Simulation summary

At the r2SCAN meta-GGA level, Cr1 N5 W4 (I4/m) (at 3 GPa) shows a density of states within about 0.2 eV of the Fermi level of 0.237 states/eV per atom and a largest spin moment on one atom of 2.947 μB.

At the r2SCAN meta-GGA level, δ-WN shows a density of states within about 0.2 eV of the Fermi level of 0.494 states/eV per atom and a mean Fermi velocity of 7.319 10⁵ m/s.